Computed values

We ran r²SCAN on a Ge substitutional on Al (Ge_Al) (next to 2 As and 2 P) in Al3 As2 P1 (I-4m2, tetragonal) (1 out of 15) and found that its lattice parameter a is 3.975 angstrom, its unit-cell parameter c is 16.82 angstrom, its ⟨dNN⟩ (dopant site, 4-fold coordination) is 2.486 angstrom and its per-atom volume change ΔV/V0 is 0.476 %.
We ran SevenNet-l3i5 (machine-learned potential) on LuCuCoAsP (C2221) (remark: doubtful: it relaxed to a cell whose proportions differ from the given one's by over 8%) and found that its B0 is 102 GPa.
We ran r²SCAN on HgS (P42/mnm) and found that its lattice parameter a is 7.213 angstrom, its unit-cell parameter c is 4.227 angstrom, its volumetric mass density is 7.027 g/cc, its average nearest-neighbor distance ⟨dNN⟩ is 2.518 angstrom and its avg. distance from Hg to its 4 NNs is 2.579 angstrom. Measurements on HgS (cinnabar, P3121) find a density of 8.19 g/cm³.
We ran r²SCAN on a Ca substitutional on Y (Ca_Y) in Ag1 Cu1 Y1 (I4mm, tetragonal) (1 out of 9) and found that its mean density of states in a window of roughly ±0.4 eV centred on EF is 0.393 states/eV per atom.
We ran LDA on a neutral vacancy on the Au sublattice (V_Au) (site 3 of 7) in Au14 Cu1 Ge1 (Amm2, orthorhombic) (32 atoms/cell) and found that its mean density of states in a window of roughly ±0.4 eV centred on EF is 0.319 states/eV per atom.
When Co7 Fe5 (P3m1, trigonal) is calculated with HISS, the largest local spin magnetic moment μ_spin is 3.135 μ_B.
We ran GGA-PBEsol on Ag2 Ba2 Ca1 S4 (C2/m, monoclinic) and found that its atomic volume is 23.5 A^3/atom.
We ran PET-OMat-S (machine-learned potential) on Cu1 Ga3 Ti3 (C2/m, monoclinic) (remark: without LO-TO splitting) and found that its top zone-centre optical mode is 292 1/cm.
When As1 Rh1 V1 (Pnma, orthorhombic) is calculated with r²SCAN (remark: doubtful), the atomic volume is 14.5 A^3/atom.
When a (11-20) slab of Pd1 Sr2 Zn1 (R3m, rhombohedral) (6.6 Å thick film) is calculated with r2SCAN+SOC, the WF is 2.92 eV.
We ran PET-OMAD-S+D3(BJ) (machine-learned potential) on ordered InTe0.5S0.5 (Cm, monoclinic) and found that its B0 is 34 GPa.
We ran HISS on a (11-20) slab of C1 N1 Nb2 (P3m1, trigonal) (6.2 Å thick film) and found that its mean density of states in a window of roughly ±0.2 eV centred on EF is 0.344 states/eV per atom.